Computed values

| compound | case | theory | remark | defect charge transition energy (+1/0) above the valence band edge of orthorhombic Hf₀.₅Zr₀.₅O₂ [eV] | defect charge transition energy (0/-1) above the valence band edge of orthorhombic Hf₀.₅Zr₀.₅O₂ [eV] |
|---|---|---|---|---|---|
| H interstitial near the o-Hf₀.₅Zr₀.₅O₂(100)/a-SiO₂ interface | 4.1 Å into the orthorhombic Hf0.5Zr0.5O2 from interface 1, bonded to 1 O at charge +1, bonded to 1 Hf + 1 Zr at charge -1 | TASK | one site in one model; a metastable level in HSE06; the H stays a proton, with its electrons on the stack's own atoms; the same calculation in HSE06 missed its lab check | 4.84 | 1.96 |